Simulation summary

1. a-InGaZnO4, In atom (neighbours O at 2.08, 2.09, 2.10, 2.20 and 2.32 Å; nearest metal In at 3.10 Å; 2.28 Å from the defect) at an O vacancy (charge +1; the missing O was bonded to 1 In, 2 Ga and 1 Zn; nearest metals Ga at 1.8 Å, Zn at 2.1 Å, In at 2.3 Å, Ga at 2.3 Å and Ga at 3.4 Å): HSE06 on r²SCAN geometries (remark: a learned potential made the glass; it may ionize in a larger cell; this form is never the stable one in HSE06) s-channel spin population in the atom's projector augmented-wave sphere 0.017 electrons, on-site p spin magnetisation within the PAW radius 0.009 electrons, d-orbital spin population in the atom's PAW sphere 0.006 electrons
2. a-Ga-Zn-O (cation ratio Ga:Zn = 5:1), O atom (neighbours Ga at 1.89 Å (which has 5 O), Ga at 1.91 Å (3 O), Ga at 2.03 Å (5 O), Zn at 2.38 Å (5 O); 2.5 Å from the defect) at an O vacancy holding two H (charge +1; as H2; the missing O was bonded to 3 Ga; nearest metals Ga at 1.7 Å, Ga at 2.6 Å, Ga at 2.8 Å, Ga at 2.9 Å and Ga at 3.4 Å): DFT-r2SCAN (remark: a learned potential made the glass; this form is never the stable one in HSE06) s-channel spin population in the atom's projector augmented-wave sphere 0.007 electrons, on-site p spin magnetisation within the PAW radius 0.049 electrons
3. a-In-Zn-O (cation ratio In:Zn = 2:1), O atom (neighbours In at 2.08 Å (which has 3 O), In at 2.12 Å (5 O), In at 2.29 Å (6 O); 2.53 Å from the defect) at an O vacancy (charge +1; the missing O was bonded to 4 In; nearest metals In at 1.7 Å, In at 2.4 Å, In at 2.5 Å, In at 2.8 Å and Zn at 3.6 Å): DFT-r2SCAN (remark: a learned potential made the glass; it may ionize in a larger cell; this form is never the stable one in HSE06) s-channel spin population in the atom's projector augmented-wave sphere 0.003 electrons, on-site p spin magnetisation within the PAW radius 0.061 electrons
4. non-crystalline In–Ga–Zn oxide with [In]:[Ga]:[Zn] = 2:3:1, O atom (neighbours Ga at 1.82 Å (which has 3 O), Ga at 2.10 Å (5 O), In at 2.30 Å (5 O), In at 2.35 Å (6 O); 3.01 Å from the defect) at an O vacancy (charge +1; the missing O was bonded to 1 In and 2 Ga; nearest metals Ga at 1.8 Å, In at 2.1 Å, Ga at 2.6 Å, Ga at 3.4 Å and Ga at 3.7 Å): DFT-r2SCAN (remark: a learned potential made the glass; this form is never the stable one in HSE06) s-channel spin population in the atom's projector augmented-wave sphere 0.005 electrons, on-site p spin magnetisation within the PAW radius 0.052 electrons